Computed values

Q: What does r2SCAN+rVV10 give for Rb3W2I9 (R3m)?
A: The formation energy per atom is -0.8 eV per atom.

Q: What does HSE06+D3 give for Mn4AsBr5 (C2/m)?
A: The magnetic moment is 0.0 Bohr magnetons per atom.

Task: estimate the PBE result for ErSF (P4/nmm).
Answer: B_0 110 GPa

Q: What does r²SCAN give for Li3Pr2Mg5Bi6 (R3m) (remark: 4f moments left out)?
A: The magnetic moment is 0.0 Bohr magnetons per atom.

Q: What does r2SCAN+U give for NaCrPO4 (Fdd2)?
A: The volume per atom is 11 Å³/atom.

Task: estimate the PBE result for Sr2B6O11 (C2).
Answer: calculated direct band gap 5.10 eV

Task: estimate the r2SCAN+rVV10 result for NbAsTe (Immm).
Answer: density 7.75 g/cm3, energy relative to competing phases 67 meV/atom, cohesion energy 4.65 eV per atom and electronic density of states at the Fermi level N(E_F) 0.47 per eV per atom

Q: What does HSE06 give for thortveitite-type Mg2As2O7 (C2/m)?
A: The calculated direct band gap is 5.58 eV, the density is 3.96 g/cm3 and the energy relative to competing phases is -4 meV/atom.
In the lab, it shows a density of 3.982 g/cm³ (thortveitite type, directly measured density).

Task: estimate the r²SCAN result for NbB (niobium monoboride) (Pnma).
Answer: density 7.53 g/cm3, energy relative to competing phases 5 meV/atom, cohesion energy 7.16 eV per atom and electronic density of states at the Fermi level N(E_F) 0.20 per eV per atom
Experiment gives NbB (δ, CrB type, Cmcm) a density of 7570 kg/m³.

Q: What does r²SCAN give for DyAu2Si (Pnma)?
A: The volume per atom is 19 Å³/atom.

Task: estimate the r²SCAN result for LiLaGdSbTe2 (Cmcm).
Answer: density 6.29 g/cm3, energy relative to competing phases 72 meV/atom and cohesion energy 4.23 eV per atom

Q: What does r²SCAN give for Ca2PbIrO6 (Pc)?
A: The largest atomic magnetic moment is 0.99 Bohr magnetons, the μ_0M is 0.00 T and the energy gain of the FM state over the most stable alternative spin configuration is -107 meV per magnetic atom.